Calculated properties

## hydroxylated wurtzite ZnO(0001), with 5.6 bridging OH per nm², surface Zn atom (bonded to 4 O; 1.1 Å below the adsorbate-free surface's top heavy atom) beside the adsorbed product of the step OH* + tBuOH → OtBu* + H2O, coverage 0.92 per nm²
r²SCAN ΔSCF on r²SCAN+rVV10 geometries results
remark: the slab has an unscreened polarization field; the product may have lower forms
screening component of the substrate-referenced zinc 2p3/2 binding-energy shift: 0.29 eV